| compound | symmetry | case | theory | remark | result |
|---|---|---|---|---|---|
| Ti4CN3 | Pmmm | at 9 GPa | PBEsol | - | lattice constant a 2.958 Å; lattice constant b 4.183 Å; lattice constant c 11.84 Å; density 5.563 g/cm³; mean distance to the nearest neighbour 2.085 Å; shortest distance from C to its first shell of neighbours 2.079 Å |
| ordered Cd2P3I0.5Cl0.5 | C2 | +1.6% biaxial strain in the (010) plane | PBE0@PBE | - | calculated smallest direct gap 2.867 eV |
| In2ZnS4 | Aem2 | - | LDA | doubtful: it includes the strain energy of another functional's geometry | energy relative to the I-4 order 11.04 meV/atom |
| ordered Zr0.5Hf0.5O2 | P-4m2 | +2% biaxial strain in the (001) plane, other dimensions held | r2SCAN+rVV10 | - | calculated smallest direct gap 4.554 eV |